Computed values

crystal	symmetry	case	method	remark	result
cubic dicobalt phosphide (Co₂P)	#225	lattice parameters set to Ir₂P values	PBEsol	-	Fermi velocity averaged over the Fermi surface 3.432 10⁵ m/s; highest spin moment of any atom 0.000 Bohr magnetons; unscreened plasma energy averaged over polarisation directions 4.586 eV; directionally averaged resistivity–mean free path product 9.620 10⁻¹⁶ Ω m²
fcc Ca	Fm-3m	-	WC	-	Fermi velocity averaged over the Fermi surface 3.642 10⁵ m/s
trigonal magnesium germanium phosphide (MgGeP₂)	#156	-	PBEsol	-	Fermi velocity averaged over the Fermi surface 2.685 10⁵ m/s
orthorhombic scandium monogermanide (ScGe)	#63	-	PBE	doubtful	Fermi velocity averaged over the Fermi surface 4.420 10⁵ m/s